Al8P5Sb3 in Pm, +0.75% biaxial strain in the (010) plane by r2SCAN+D4+SOC → calculated min. direct gap 0.776 eV
MgPb2S2Se in I4/mmm, at 8 GPa by r2SCAN meta-GGA → calculated min. direct gap 1.365 eV
NaLiV2S4 in P-3m1 by HSE06 hybrid DFT → calculated min. direct gap 0.998 eV
InGaSSe2 in Cc, biaxially strained by -1.5% in the (010) plane, cell otherwise fixed by AM05 → calculated min. direct gap 1.113 eV
CsYTe2 in R3m, keeping the CsBiTe2 lattice by M05 → calculated min. direct gap 3.503 eV
CdAlBiTe in R3m by r2SCAN+D3(BJ) → calculated min. direct gap 0.370 eV
zinc(II) selenide, uniaxially strained by +0.5% along [110] by HSE06 hybrid DFT → calculated min. direct gap 2.414 eV [experiment: unstrained ZnSe (F-43m): band gap 2.8 eV (bulk)]
BNbO4 in I41/amd by DFT (PBEsol) → calculated min. direct gap 2.794 eV